Simulation summary

TaW3Nb2 [Cmm2], on the lattice of TaW3Mo2 by LDA (VWN) → theoretical VBM–CBM gap 0.00 eV
zincblende AlP by r²SCAN+D3(BJ)-ATM → orientationally averaged electronic relative permittivity ε$_{r}$,∞ 7.315, n$_{∞}$ (orientational average) 2.705, extraordinary minus ordinary refractive index 0.000 [measured: electronic permittivity = 7.54, refractive index = 3 (zincblende, 300 K)]
trigonal NiIr$_{2}$ [P-3m1, No. 164], on the lattice of RuIr2 by DFT-r2SCAN → density of states within about 0.2 eV of the Fermi energy 1.001 states/eV per atom, Fermi-surface average of v$_{F}$ 4.463 10⁵ m/s, DOS spin polarization near E$_{F}$ -17.34 %, maximum spin magnetic moment on a single atom 0.831 μ_B, isotropically averaged Drude plasma energy 7.269 eV, free-carrier plasma energy in the ab plane 7.512 eV
BaMg2As2O8 [R-3], at 6 GPa by DFT-r2SCAN → lowest optical-branch frequency at the BZ center (negative for an imaginary mode) 110.0 cm-1, orientationally averaged electronic relative permittivity ε$_{r}$,∞ 3.117, n$_{∞}$ (orientational average) 1.766, extraordinary minus ordinary refractive index -0.020
orthorhombic Sn$_{5}$Ge$_{2}$Si$_{3}$ [Imm2, No. 44] by DFT-HSE06 → average volume per atom 27.6 Å³/atom
Mg3BeH4F4 [C2] by mTASK (remark: doubtful) → direction-averaged hole mass m$_{h}$ (harmonic mean) 4.540 m_e
trigonal CaRe$_{2}$O$_{8}$ [P-3m1, No. 164], on the lattice of CaMn2O8 by DFT (LDA) → lowest optical-branch frequency at the BZ center (negative for an imaginary mode) -63.60 cm-1
trigonal Ga$_{4}$B$_{2}$As$_{3}$Sb$_{3}$ [P3m1, No. 156], +1.5% biaxial strain in the (0001) plane, other dimensions held by DFT-HSE06 → E$_{strained}$ − E$_{unstrained}$ 4.865 meV per atom, avg. in-plane stress (+ = tension) 2.217 GPa
tetragonal HfGa$_{2}$Al [I4/mmm, No. 139] by PET-OMat-S (machine-learned potential) → elastic stiffness constant C$_{44}$ 65.91 GPa, Poisson's ratio ν$_{H}$ in the Hill approximation 0.235, polycrystalline longitudinal sound velocity 4.622 km s⁻¹, polycrystalline shear wave velocity 2.721 km s⁻¹, elastic Debye temperature θ$_{D}$ 347.2 K
monoclinic Cd$_{2}$Si$_{2}$AsSb$_{3}$ [C2, No. 5] by DFT-HSE06 → effective mass of electrons 0.07 m_e
YPd4Ag [F-43m] by DFT-r2SCAN → lowest optical-branch frequency at the BZ center (negative for an imaginary mode) 55.80 cm-1, electron-phonon coupling parameter 0.470, electronic MFP λ$_{e}$ (T = 300 K) 4.507 nm
In2S3 [R-3c], +1.5% shear strain between [0001] and [1-100] by DFT-HSE06 → theoretical minimum direct band gap 1.688 eV, E$_{strained}$ − E$_{unstrained}$ 0.328 meV per atom, shear stress 0.315 GPa [measured: unstrained In2S3 (β, I41/amd): smallest direct gap = 2.03 eV (300 K, optical)]
orthorhombic TiMoGe [Pmmn, No. 59] by PET-OMAD-S (machine-learned potential) → E$_{form}$ -0.49 eV per atom
HfSnS2Te2 [P3m1] by vdW-DF → E$_{form}$ -0.67 eV per atom
orthorhombic Sr$_{5}$CaAs$_{4}$P$_{2}$ [Amm2, No. 38] by DFT-r2SCAN → average volume per atom 29.3 Å³/atom
rhombohedral SrPbO$_{3}$ [R-3, No. 148] by DFT-PBEsol → effective mass of electrons 0.35 m_e